According to r2SCAN, Nb5Cu (space group P4/mmm) has a volumetric mass density of 8.61 g cm⁻³, a decomposition energy (negative if stable) of 50 meV/atom, an atomization energy per atom of 5.96 eV per atom and a density of states at the Fermi energy of 1.01 per eV per atom.
At the r2SCAN level, NbSiO4 (space group Pnma) shows a volumetric mass density of 4.43 g cm⁻³, a decomposition energy (negative if stable) of 82 meV/atom and an atomization energy per atom of 6.57 eV per atom.
According to r2SCAN, Hf2CoAl3 (space group R-3m) has a volumetric mass density of 8.50 g cm⁻³, a decomposition energy (negative if stable) of 13 meV/atom, an atomization energy per atom of 5.21 eV per atom and a density of states at the Fermi energy of 0.53 per eV per atom.
According to r²SCAN+rVV10, Sc2ZrN3 (space group P2/m) has a volumetric mass density of 5.37 g cm⁻³, a decomposition energy (negative if stable) of -3 meV/atom, an atomization energy per atom of 7.03 eV per atom and a density of states at the Fermi energy of 0.17 per eV per atom.